When Cd4STe3 (I-42m) is calculated with PBEsol+D3, the cell volume per atom is 30.8 Å^3/atom.
We ran HSE06 on Ti₃TaNi₂ (Fmm2) (fixed Zr₃TaNi₂ cell) and found that its DOS near EF (about ±0.2 eV) is 0.815 states/eV per atom.
We ran r2SCAN+D4 on CuNCO (Cmcm) and found that its lowest q = 0 optical phonon frequency ν_opt (minus sign if imaginary) is -85.56 cm-1, its average high-frequency dielectric constant is 4.732 and its long-wavelength index of refraction (isotropic average) is 2.175.
We ran PBEsol on CrMo2Ir6Zn3 (Cmmm) (remark: without LO-TO splitting) and found that its top zone-centre optical mode is 255 cm-1.
We ran PET-MAD-S 1.6 (machine-learned potential) on TlSeS (P21/c) (remark: without LO-TO splitting) and found that its top zone-centre optical mode is 319 cm-1.
When Sr2CoZnO2Se2 (P3m1) is calculated with PBEsol+DMFT (remark: not the ground state), the largest local d moment surviving at long times in the paramagnet is 2.825 Bohr magnetons and the largest unscreened (instantaneous) d-shell local moment is 2.860 Bohr magnetons.
When BaCuGe₃ (I4mm) is calculated with vdW-DF2, the DOS near EF (about ±0.2 eV) is 0.329 states/eV per atom.
When TiNbSiC (P6₃mc) is calculated with SG4, the formation enthalpy is -0.81 eV/atom.
When MgTiCu₄In₂ (P4/mmm) is calculated with PBEsol, the ρ(300 K) is 19.0 uOhm cm.
When Y₆Ge₃Se₂S (C2/m) (+1.5% biaxial strain parallel to (001), zero out-of-plane strain) is calculated with SevenNet-l3i5 (machine-learned potential), the energy relative to the unstrained structure is 4.887 meV per atom and the mean biaxial stress (tension positive) is 2.018 GPa.
We ran MS0 on BaSr₂In₃Sn₃H₃ (R3) and found that its calculated lowest direct band-gap energy E_dir is 0.456 eV.
We ran HSE06+D3(BJ) on Eu₂CuZn (R3m) and found that its DOS near EF (about ±0.2 eV) is 0.640 states/eV per atom, its spin polarization near the Fermi level is 32.41 % and its highest spin moment of any atom is 7.084 Bohr magnetons.
When Hf2Zr2O (P4/mmm) is calculated with BEEF-vdW (remark: without LO-TO splitting), the top zone-centre optical mode is 438 cm-1.
We ran PBEsol on Al₂C (P3̄m1) and found that its formation enthalpy is 0.25 eV/atom.
We ran GW (G0W0 from HSE06) on SrGeAs2O8 (C2/m) (on the lattice of BaGeAs2O8) and found that its calculated VBM–CBM gap is 6.21 eV.
When GeS2 (I-42d) (+1.5% biaxial strain in the (001) plane) is calculated with r2SCAN, the calculated lowest direct band-gap energy E_dir is 3.171 eV.